Calculated properties

Formula	Space group	Theory	Remark	Heat of formation [eV per atom]
Pd3IrGe4	Pm	DFT (PBEsol)	-	-0.48
NiCoSi	P6_3/mmc	revTPSS	doubtful: it includes the strain energy of another functional's geometry	-0.53
Pt2CoTi3Si3	P3m1	OFR2	doubtful: it includes the strain energy of another functional's geometry	-0.46
Cd3BeS3Se	P4/mmm	MS2	doubtful: it includes the strain energy of another functional's geometry	-0.39
NbAsP	P2/c	TPSS	doubtful: it includes the strain energy of another functional's geometry	-0.64
CuLaCaAsP	Cm	PET-OMAD-S (machine-learned potential)	-	-1.00
In2Zr3S6	C2/m	DFT (PBEsol)	-	-1.30
CoTi7	Pm-3	mBEEF	-	0.08
ZnN3	P2_1/c	PET-OMat-S+D3(BJ) (machine-learned potential)	-	0.31
LiAgSc2Se4	I-4	HSE06 hybrid DFT	-	-1.40
MnRu2Zn	R-3m	MACE-MPA-0 (machine-learned potential)	-	0.01
AgBiTe2 (silver bismuth telluride)	P4/mmm	r2SCAN+rVV10	-	-0.08
TaVS4	P-1	r2SCAN+SOC	doubtful: it includes the strain energy of another functional's geometry	-1.02
VMgN2	P6_3/mmc	MS2	-	-1.06
ScPd6Pb2	P-62m	DFT (PBEsol)	-	-0.42
YNaCl2Br2	R3m	DFT-LDA	doubtful: it includes the strain energy of another functional's geometry	-2.12